Calculations on intermetallic V3PdCu [No. 42] with DFT (PBEsol) (remark: doubtful: it relaxed to a cell whose proportions differ from the given one's by over 8%) yield a D(E) averaged from about 0.4 eV below to about 0.4 eV above E_F of 0.909 states/eV per atom.
With WC, we obtain for the zirconium selenide ZrSe [No. 129] a D(E) averaged from about 0.4 eV below to about 0.4 eV above E_F of 0.623 states/eV per atom.
With r2SCAN+rVV10, we obtain for intermetallic WTiAl10 [No. 149] a D(E) averaged from about 0.4 eV below to about 0.4 eV above E_F of 0.471 states/eV per atom.
With DFT (PBEsol), we obtain for ScIn [P4/mmm] a D(E) averaged from about 0.4 eV below to about 0.4 eV above E_F of 0.858 states/eV per atom.
Calculations on Mo2S3Se [Imm2] with DFT (PBEsol) yield a D(E) averaged from about 0.4 eV below to about 0.4 eV above E_F of 0.571 states/eV per atom.
Calculations on the yttrium iron silicide YFe2Si2 [No. 69] with DFT (r2SCAN) yield a D(E) averaged from about 0.4 eV below to about 0.4 eV above E_F of 0.812 states/eV per atom and a highest zone-center phonon frequency of the computed cell of 436.2 cm-1.
With LDA (VWN), we obtain for VNi2 [Cmcm] (on the lattice of NbNi2) a D(E) averaged from about 0.4 eV below to about 0.4 eV above E_F of 0.994 states/eV per atom.
Calculations on LaYSeS [No. 8] with HSE12s yield a D(E) averaged from about 0.4 eV below to about 0.4 eV above E_F of 0.360 states/eV per atom.
With r2SCAN+SOC, we obtain for W2Ti4C5Si [No. 156] a D(E) averaged from about 0.4 eV below to about 0.4 eV above E_F of 0.473 states/eV per atom.
With DFT (PBEsol), we obtain for the osmium aluminum oxide OsAlO4 [No. 14] a D(E) averaged from about 0.4 eV below to about 0.4 eV above E_F of 0.523 states/eV per atom, a spin polarisation near the Fermi level of -17.69 %, a polycrystalline shear modulus in the Voigt-Reuss-Hill approximation of 115.6 GPa, a polycrystalline Young's modulus (Hill) of 300.0 GPa, a maximum local spin moment of 0.331 μB and a Poisson's ratio (Hill) of 0.297.
Calculations on the iron aluminum gallium silicide Fe6AlGaSi4 [No. 139] with DFT-LDA yield a D(E) averaged from about 0.4 eV below to about 0.4 eV above E_F of 0.634 states/eV per atom.
With N12, we obtain for intermetallic Cu5Sn [No. 12] a D(E) averaged from about 0.4 eV below to about 0.4 eV above E_F of 0.275 states/eV per atom.
With SG4, we obtain for the lead silicide PbSi3 [No. 12] a D(E) averaged from about 0.4 eV below to about 0.4 eV above E_F of 0.159 states/eV per atom.
Calculations on the tin lead silicide SnPb5Si2 [No. 82] with DFT (r2SCAN) yield a D(E) averaged from about 0.4 eV below to about 0.4 eV above E_F of 0.167 states/eV per atom.
With rev-vdW-DF2, we obtain for B5N2SbPAs [No. 8] a D(E) averaged from about 0.4 eV below to about 0.4 eV above E_F of 0.059 states/eV per atom.
Calculations on intermetallic Ca3Mg2Al [No. 123] with DFT (r2SCAN) yield a D(E) averaged from about 0.4 eV below to about 0.4 eV above E_F of 0.647 states/eV per atom.